Simulation summary

crystal	symmetry	method	formation energy [eV per atom]
NaAgSb2	No. 20	HSE	-0.23